Computed values

rutile tin dioxide (No. 136), under uniaxial strain of -3% in the [110] direction by HSE06+BSE -> n at 589 nm including e–h interaction 2.062 [experimental value: unstrained SnO2 (tetragonal, P42/mnm): refractive index 1.996 (at 589 nm)]
SnSiO4 (No. 65), at 5 gigapascals by G0W0+BSE -> n at 589 nm including e–h interaction 1.860
Ca3SbBrCl2 (No. 123) by G0W0+BSE -> n at 589 nm including e–h interaction 2.117
zinc-blende boron phosphide (No. 216) by G0W0+BSE -> n at 589 nm including e–h interaction 3.135 [experimental value: refractive index 3.1 (at 589 nm)]
CsRbLi2Se2 (No. 99) by G0W0+BSE -> n at 589 nm including e–h interaction 2.119
MgIn2GeO6 (No. 148) by HSE06+BSE -> n at 589 nm including e–h interaction 2.110
GaAlN2 (No. 129), sheared by +4.5% between the [110] and [001] axes by HSE06+BSE -> n at 589 nm including e–h interaction 2.487
Be8SeO7 (No. 156) by HSE06+BSE -> n at 589 nm including e–h interaction 1.927